Computed values

CaCuSb [P6₃/mmc], Bi substituting for Ca (Bi_Ca), 1 out of 8; HISS; density of states N(E) averaged over approximately EF ± 0.4 eV: 0.178 states/eV per atom
Mg3Y3Au2Al [P-62m], neutral Mg vacancy, 27-atom cell; WC; density of states N(E) averaged over approximately EF ± 0.4 eV: 0.659 states/eV per atom
Hf₃S₂Se₂Te₂ [C2], sheet, 1 ML; r2SCAN+D3(BJ); computed band gap Eg: 0.74 eV
InSnSe₃ [P1̄], (001) slab, slab thickness = 7.2 Å; DFT (r2SCAN) (remark: doubtful: it includes the strain energy of another functional's geometry); γ_surf: 0.21 J m-2
Pt₃S₂Te₃Se, sheet; DFT-LDA (remark: doubtful: it includes the strain energy of another functional's geometry); heat of formation: -0.31 eV per atom
Ta₂Mo₃S₁₀, neutral S vacancy (V_S) (site 1 of 5) in a sheet, supercell of 30 atoms; hybrid DFT (HSE06) (remark: doubtful); work function Φ: 5.86 eV
Ti₅Ru₄Cu [P4/m], neutral Ru vacancy (V_Ru), supercell of 30 atoms; HSEsol; density of states N(E) averaged over approximately EF ± 0.4 eV: 0.473 states/eV per atom
RuRhCo [I4mm], (110) surface, 9.3 Å film; HISS (remark: doubtful: the cells may be in different spin or electronic states, so their differences needn't come from the stated change); largest local spin magnetic moment μ_spin: 2.510 μ_B